Calculated properties

Sc3ZnAl3Ge2(10-10) (space group P-62m), 17.6-Å-thick slab by DFT-LDA → electronic density of states near the Fermi level (within about 0.2 eV) 0.478 states/eV per atom
AuSnBi(11-20) (space group P3m1), 6.3-Å-thick slab by HSE06 hybrid DFT → electronic density of states near the Fermi level (within about 0.2 eV) 0.352 states/eV per atom
LaZn2GaGe(010) (space group Imm2), 6.4-Å-thick slab by r²SCAN+SOC (remark: doubtful) → electronic density of states near the Fermi level (within about 0.2 eV) 0.529 states/eV per atom
HfZr2Zn3(110) (space group P4/mmm), 4.6-Å-thick slab by r2SCAN meta-GGA (remark: doubtful: the cell's symmetry or starting geometry may have kept it from a lower structure) → electronic density of states near the Fermi level (within about 0.2 eV) 1.363 states/eV per atom
HfPdCu (space group I4mm), (110) surface, 7.1 Å film by BEEF-vdW → electronic density of states near the Fermi level (within about 0.2 eV) 0.686 states/eV per atom
Ag2CuIn4 (space group C2/m), (110) surface, 4.1 Å film by BEEF-vdW (remark: doubtful) → electronic density of states near the Fermi level (within about 0.2 eV) 0.500 states/eV per atom
ScIrCoGa(110) (space group F-43m), 12.9-Å-thick slab by BLYP → electronic density of states near the Fermi level (within about 0.2 eV) 0.563 states/eV per atom
Ca3RhGa3Ge2(10-10) (space group P-62m), 5.9-Å-thick slab by HSE06 hybrid DFT → electronic density of states near the Fermi level (within about 0.2 eV) 0.756 states/eV per atom